The (100) surface of Ag2In [Pnma] (11.9 Å film) was studied in HSE (remark: doubtful), where its density of states within about 0.2 eV of the Fermi level equals 0.314 states/eV per atom.
Within GGA-PBEsol, a HfTa3Si2(110) slab [Fmm2] (4.4 Å film) is found to have a density of states within about 0.2 eV of the Fermi level of 0.791 states/eV per atom.
A (100) thin film of CuFeSb (about 8 Å thick, with Ag for the outermost Cu) was studied in r²SCAN, where its density of states within about 0.2 eV of the Fermi level equals 0.515 states/eV per atom, its spin polarisation near the Fermi level equals -11.76 % and its largest spin moment on one atom equals 2.723 μB.
a BaAu5(10-10) slab [P6/mmm] (16.0 Å film) was studied in rev-vdW-DF2, where its density of states within about 0.2 eV of the Fermi level equals 0.381 states/eV per atom.
Within r²SCAN+SOC, the (001) surface of Ta4In [I4/m] (3.5 Å film) (remark: doubtful) is found to have a density of states within about 0.2 eV of the Fermi level of 0.883 states/eV per atom.
Within AM05, a LaAuIn(001) slab [Pnma] (12.3 Å film) is found to have a density of states within about 0.2 eV of the Fermi level of 0.727 states/eV per atom.
Within HSE12s, TiAlNb2C4 [C2/m] is found to have a density of states within about 0.2 eV of the Fermi level of 0.158 states/eV per atom.
The (110) surface of Sc4TiSb5 [I4/mmm] (11.5 Å film) was studied in vdW-DF2, where its density of states within about 0.2 eV of the Fermi level equals 0.449 states/eV per atom.
Within r²SCAN, a PdAg8(110) slab [I4/mmm] (12.1 Å film) is found to have a density of states within about 0.2 eV of the Fermi level of 0.229 states/eV per atom.
Zr3N [R-3c] was studied in r²SCAN+D3(BJ)-ATM, where its density of states within about 0.2 eV of the Fermi level equals 0.754 states/eV per atom.
a Nb5In(101) slab [P4/mmm] (9.6 Å film) was studied in HISS, where its density of states within about 0.2 eV of the Fermi level equals 0.471 states/eV per atom.
Within r²SCAN+SOC, a RhAl8(100) slab [I4/mmm] (8.4 Å film) is found to have a density of states within about 0.2 eV of the Fermi level of 0.362 states/eV per atom.
The (010) surface of SrLa5Au6 [Cmmm] (7.9 Å film) was studied in GGA-PBEsol, where its density of states within about 0.2 eV of the Fermi level equals 0.941 states/eV per atom.
Within HSEsol, Ti3Ni3GeSi2 [P-62m] is found to have a density of states within about 0.2 eV of the Fermi level of 0.370 states/eV per atom.
an iridium monoboride(001) slab [Pnma] (8.1 Å film) was studied in GGA-PBEsol, where its density of states within about 0.2 eV of the Fermi level equals 0.370 states/eV per atom.
Within vdW-DF3-opt2, the (110) surface of Ta3Mo [Fm-3m] (9.2 Å film) is found to have a density of states within about 0.2 eV of the Fermi level of 1.017 states/eV per atom.